Calculated properties

Task: estimate the LAK result for Sn2La in Cmmm (r²SCAN geometry, a < c < b setting).
Answer: ballistic conductance per unit area across the (111) plane 0.402 ×10¹⁵ S/m²

Q: What does GGA-PBEsol give for perovskite LaAlO3 ((001) film at 0% biaxial strain, space group P-1) (remark: not checked against measurements; its symmetry isn't settled)?
A: The strain energy E_strain relative to the zero-stress cell is 0.4 meV per formula unit and the mean in-plane stress (positive for tension) is 0.3 GPa.

Q: What does r²SCAN give for AlTi in P4/mmm (L10 structure, in tension along [001], other stresses relaxed) (remark: past the first instability in r2SCAN)?
A: The transverse strain perpendicular to the loading direction and to [100] at 20% tensile strain is -4.4 %, the transverse strain perpendicular to the loading direction and to [100] at 22.5% tensile strain is -4.6 %, the transverse strain perpendicular to the loading direction and to [100] at 25% tensile strain is -4.8 %, the transverse strain perpendicular to the loading direction and to [100] at 27.5% tensile strain is -5.0 %, the transverse strain perpendicular to the loading direction and to [100] at 30% tensile strain is -5.2 % and the transverse strain perpendicular to the loading direction and to [100] at 32.5% tensile strain is -5.3 %.

Q: What does r²SCAN+rVV10 give for SiMe3(NMe2) adsorbed on Ge(100)-(2×1), with one Cl on each dimer atom (0.78 intact molecules per nm²)?
A: The shortest nonbonded distance from N of the adsorbed species to Cl of the substrate surface is 2.88 angstrom.

Task: estimate the one-shot HSE06 on r²SCAN+rVV10 orbitals and geometries result for a Pca2_1 ZrO2 (010) slab in vacuum (6 cation layers) (polar c axis, 1 × (3 O → 2 N) per 27 Å² cell on each surface) (remark: this method missed its lab check; the k-mesh can miss a band edge).
Answer: mean bulk-based ionization potential (IP) of the top and bottom surfaces 6.77 eV

Q: What does PBEsol ΔSCF on r²SCAN+rVV10 geometries give for a C atom (bonded to H and 2 N; C-N 1.32 to 1.34 Å) of intact adsorbed 1,2,4-triazole on Ru(0001) with 1 ML of H in fcc sites (adsorption density 0.99 nm⁻²) (remark: its lab check passed, but had no case like this; a charge-transfer final state, so the main line may lie higher)?
A: The C 1s core-level binding energy relative to EF (calibrated against one experimental peak) is 286.35 eV.

Task: estimate the harmonic transition-state theory on r²SCAN+rVV10//rev-vdW-DF2 result for the reaction Al(C2H5)* → Al* + C2H5* on Al/Sc-terminated Al3Sc(111) precovered with 13.8 Al per nm² (supercell area of 1.16 nm²) (remark: the same calculation in rev-vdW-DF2 missed its lab check on clean surfaces' barriers; the saddle has no imaginary mode on a rigid slab).
Answer: log10(kf/s⁻¹) at 200 °C 2.4, log10(kf/s⁻¹) at 300 °C 4.1, log10(kf/s⁻¹) at 400 °C 5.3 and log10 of the site-normalized backward rate constant in s⁻¹ at unit coverages, 300 °C 7.5

Q: What does HSE give for tin substituting for sulfur in a free-standing black-phosphorus-like puckered SnS monolayer (remark: an unsure charge correction; such values missed their lab check)?
A: The (-2/-1) charge transition level above the VBM is 1.97 eV, the (-2/-1) charge transition level below the CBM is 0.26 eV and the vacuum-referenced (-1/-2) charge transition level is -3.24 eV.

Task: estimate the r²SCAN-D4//ωB97X-D3(BJ) result for electron-impact cracking of ReO3F gas to ReO3⁺ + F + 2e⁻ (remark: not checked against measurements).
Answer: thermodynamic energy threshold E_thr at 0 K 16.11 eV

Q: What does RPBE ΔSCF on r²SCAN+rVV10 geometries give for a surface Si atom (bonded to 2 Si and 3 Ti, and to N of the adsorbate; 0.1 Å above the adsorbate-free surface's top heavy atom) beside intact adsorbed NH2 on bare C54-TiSi2(001) (coverage 0.64 per nm²) (remark: its lab check passed, but had no case like this; the thin slab distorts; the surface is metastable, as it has a lower form)?
A: The Si 2p3/2 core-level binding energy relative to EF (calibrated against one experimental peak) is 99.80 eV and the ΔBE(Si 2p3/2) vs. the substrate peak is 0.73 eV.

Task: estimate the a collision-limit estimate on r²SCAN-D4//PBE0-D3(BJ) with Lindemann falloff result for the gas-phase reaction Al(N(CH3)2)2F → Al(N(CH3)2)(CH3N)F + CH3 (remark: not checked against measurements).
Answer: log10 of the upper-bound rate coefficient in s⁻¹ (300 °C, 100 Pa N2 buffer gas) -10.0

Task: estimate the RPA@PBEsol//r²SCAN+rVV10 result for AlCl3 adsorbed on clean Si(100)-(2×2), primitive cell, buckled dimers (0.85 intact molecules per nm²) (remark: not checked against measurements; counts from the monomer, though the vapour can be largely dimers).
Answer: Ead (negative values indicate attraction to the surface) -1.95 eV